Computed values

cubic SrF2(111)/rhombohedral MoS2(0001) was studied in r2SCAN+rVV10 with HSE06 band edges, where its VBO (SrF2 − MoS2) equals -3.58 eV and its CBO (SrF2 − MoS2) equals 4.08 eV.

the 2D heterostructure HfS2/PtO2 was studied in r2SCAN+rVV10, where its binding energy per unit area equals 15.5 meV/Å², its interlayer distance d equals 3.00 Å and its interface dipole equals -0.0458 eV.

Within r2SCAN+rVV10 with HSE06 band edges, trigonal SiO2(10-10)/rhombohedral Fe2O3(01-12) is found to have a VBO (SiO2 − Fe2O3) of -1.57 eV and a CBO (SiO2 − Fe2O3) of 2.85 eV.

Within r2SCAN+rVV10 with HSE06 band edges, R-3c GaF3(01-12) on R-3c InBO3(10-11) is found to have a VBO (GaF3 − InBO3) of -3.28 eV and a CBO (GaF3 − InBO3) of -0.275 eV.

the 2D heterostructure WTeSe/PdSe2 was studied in HSE06 with r2SCAN's spin-orbit shift, where its calculated band gap of PdSe2 equals 2.25 eV and its calculated band gap of WTeSe equals 1.49 eV.

Within HSE06 + spin-orbit coupling, the GaAs0.6875Sb0.3125–In0.125Al0.875As heterointerface on In0.125Al0.875As(001) is found to have a CBO (In0.125Al0.875As − GaAs0.6875Sb0.3125) of 0.199 eV, a VBO (GaAs0.6875Sb0.3125 − In0.125Al0.875As) of 0.879 eV, a calculated band gap of GaAs0.6875Sb0.3125 of 0.867 eV and a calculated band gap of In0.125Al0.875As of 1.95 eV.

cubic Na2Te(111)/cubic K2Te(111) was studied in r2SCAN+rVV10 with HSE06 band edges, where its VBO (Na2Te − K2Te) equals 0.156 eV and its CBO (Na2Te − K2Te) equals 0.0944 eV.

the K0.5Na0.5SbO3–AgTa0.5Nb0.5O3 heterointerface on GdScO3(001) was studied in a dielectric-dependent hybrid + spin-orbit coupling, where its VBO (K0.5Na0.5SbO3 − AgTa0.5Nb0.5O3) equals -1.09 eV, its calculated band gap of K0.5Na0.5SbO3 equals 2.19 eV and its calculated band gap of AgTa0.5Nb0.5O3 equals 2.72 eV.

Within r2SCAN+rVV10 with HSE06 band edges, the 2D heterostructure PtTeSe/MoSSe (remark: this method failed a lab check: barrier for holes) is found to have a VBO (MoSSe − PtTeSe) of -0.00309 eV.

Within r2SCAN, the (110) surface of Zr3Re3OsBe2 in P4322 is found to have an electron work function of 3.8 eV.

the cubic MgO(100)/trigonal CaMg2As2(0001) interface, fit 2 was studied in r2SCAN+rVV10, where its work of separation equals 0.612 J/m^2, its shortest film–substrate distance equals 2.09 Å and its interface dipole equals -1.08 eV.

corundum-type Ti2O3 was studied in r2SCAN, where its E_form equals -3.2 eV atom⁻¹. Experiment gives it a formation enthalpy of -1521.9 kJ/mol.

ScNbBC in Cmcm, orthorhombic was studied in r2SCAN, where its shear elastic modulus equals 132 GPa and its Young's modulus of elasticity equals 325 GPa.

the cubic ZnGa2O4(111)/hexagonal ZnO(11-20) interface was studied in r2SCAN+rVV10, where its work of separation equals 1.90 J/m^2, its shortest film–substrate distance equals 1.79 Å and its interface dipole equals -0.911 eV.

Within r2SCAN, the ZnIn2SnP4 (101) surface in I-42m, tetragonal is found to have a surface energy σ of 0.8 J/m^2.

Within a dielectric-dependent hybrid + spin-orbit coupling, the β-Al0.25In0.25Ga1.5O3–β-AlGaO3 heterointerface on β-Ga2O3(−201) is found to have a CBO (β-AlGaO3 − β-Al0.25In0.25Ga1.5O3) of 0.700 eV, a calculated band gap of β-Al0.25In0.25Ga1.5O3 of 5.05 eV and a calculated band gap of β-AlGaO3 of 6.05 eV.

Within r2SCAN+rVV10 with HSE06 band edges, cubic CdF2(110)/tetragonal SrZnF4(001) is found to have a VBO (CdF2 − SrZnF4) of 0.405 eV and a CBO (CdF2 − SrZnF4) of -2.03 eV.

Fm-3m LuS(100) on Pnma SrSnO3(010) was studied in r2SCAN+rVV10, where its shortest film–substrate distance equals 2.06 Å and its interface dipole equals -0.651 eV.

the cubic NiAl(110)/orthorhombic SrHfO3(010) interface, fit 3 was studied in r2SCAN+rVV10 (remark: this method failed a lab check: work of separation), where its work of separation equals 1.47 J/m^2.

the W(110)/rhombohedral trifluoride-type AlF3(11−20) interface was studied in r2SCAN+rVV10, where its equilibrium interfacial distance d0 equals 2.04 Å.

Within r2SCAN+rVV10, the TiO2(112) [I4_1/amd]/cubic TlBr(100) interface is found to have a work of separation of 0.265 J/m^2, a shortest film–substrate distance of 2.85 Å and an interface dipole of 0.562 eV.

Fm-3m NaCl(100) on Pm-3m CsAu(100) was studied in r2SCAN+rVV10 with HSE06 band edges, where its VBO (NaCl − CsAu) equals -3.60 eV and its CBO (NaCl − CsAu) equals 2.02 eV.

Within r2SCAN+rVV10, the cubic DyH2(111)/hexagonal BN(0001) interface is found to have a shortest film–substrate distance of 3.02 Å and an interface dipole of 0.470 eV.

Within r2SCAN, Ruddlesden-Popper Ba2SnO4 in I4/mmm is found to have a calculated minimum direct energy gap of 3.79 eV.